Calculated properties

antimony telluride in Fdd2, orthorhombic; r²SCAN+rVV10; E_f -0.04 eV per atom; vs observed: Sb2Te3 (R-3m): formation enthalpy -56.49 kJ/mol (273 K, metal solution calorimetry)
Li6CaAmO6 in P-31c, trigonal; HSE06; theoretical minimum direct band gap 2.59 eV